Computed values

Calculations on an O vacancy with added F near the interface of amorphous HfO2 on amorphous InGa3Zn2O8 (0.1 Å into the amorphous HfO2 from interface 2) with r2SCAN meta-GGA (remark: one site in one model; the defect moves or rebonds away from this site; a lower structure may be missing; not checked against measurements) yield an E<sub>B</sub>, positive when bound, relative to interstitial F 4.0 Å deep in amorphous HfO<sub>2</sub>, E<sub>F</sub> = E<sub>VBM</sub> of amorphous InGa<sub>3</sub>Zn<sub>2</sub>O<sub>8</sub> of -0.11 eV, a F dissociation energy to interstitial F 4.0 Å into a-HfO<sub>2</sub>, E<sub>F</sub> at mid-gap of a-InGa<sub>3</sub>Zn<sub>2</sub>O<sub>8</sub> of 0.13 eV and an E<sub>b</sub> (positive if bound) vs. interstitial F 4.0 Å into amorphous HfO<sub>2</sub>, E<sub>F</sub> at the conduction band minimum of amorphous InGa<sub>3</sub>Zn<sub>2</sub>O<sub>8</sub> of 0.13 eV.